A-type lanthana, missing O atom next to Sr incorporated on the La sublattice, charge 0, spin 1/2, on the O site with 6 La at a mean 2.73 Å, about Cs symmetry, nucleus: La with 6 O at 2.30 to 2.76 Å, 3.93 Å from the atom with the most spin, mean of 2 alike | r2SCAN on HSE06 geometries (remark: the isotropic part lacks core polarization) | ¹³⁹La isotropic hyperfine coupling constant: 162 MHz | axial component T of the ¹³⁹La A-tensor (A∥ = a_iso + 2T): 22.8 MHz